First-principles data

HISS run on Ag2F6U (P-62m) finished: atomic volume = 14.1 Å^3/atom
r²SCAN+D3(BJ) run on C16H28N2O2Zn (C2) finished: computed VBM–CBM gap = 3.09 eV
DFT-PBEsol run on Sc2Fe2CoAl (C2/m), +2% biaxial strain in the (100) plane, other dimensions held finished: density of states N(E) averaged over approximately E_F ± 0.2 eV = 0.824 states/eV per atom, spin polarisation of the electronic states near the Fermi level = -14.02 %, highest spin magnetic moment among all atomic sites = 1.718 Bohr magnetons, elastic strain energy = 9.716 meV/atom, average in-plane normal stress (+ tensile, − compressive) = 5.360 GPa
PET-OMat-S (machine-learned potential) run on AlNi2Ti3 (P4/mmm) finished: bulk modulus = 128 GPa
rigid-ion Morse (force field) run on Li14Mn2O9 (P-3), +1% biaxial strain in the (0001) plane finished: atomic volume = 9.6 Å^3/atom
EAM (force field) run on Ni3Al5 (C2/m), -1.5% biaxial strain in the (001) plane finished: elastic strain energy = 4.406 meV/atom, average in-plane normal stress (+ tensile, − compressive) = -3.693 GPa
r²SCAN+SOC run on Bi2Hf3VZr3 (P-62m) finished: density of states N(E) averaged over approximately E_F ± 0.2 eV = 0.794 states/eV per atom
HSE12s run on Ru7Ti2 (Fmmm) finished: atomic volume = 14.2 Å^3/atom